[rev-vdW-DF2] Ir(cyclo[CCHCHCHCH])(CO)2 adsorbed on Al/Ir-terminated IrAl(110): nearest surface Al distance from adsorbate Ir = 2.45 Å, shortest bond from adsorbate Ir to surface Ir = 2.73 Å, nearest surface Ir distance from adsorbate C = 2.06 Å, nearest surface Al distance from adsorbate C = 2.47 Å, maximum Ir-C bond length within the adsorbate = 2.07 Å, length of the longest C-C bond within the adsorbed species = 1.51 Å